Calculated properties

We ran PET-OMAD-S (machine-learned potential) on TiAl3-type Pd3Ta and found that its modulus of rigidity (Hill average) is 93.66 GPa, its Hill-averaged Young's modulus is 246.2 GPa, its stiffness matrix element C11 is 300.1 GPa, its stiffness matrix element C12 is 193.4 GPa, its stiffness matrix element C13 is 170.7 GPa and its stiffness matrix element C33 is 322.6 GPa.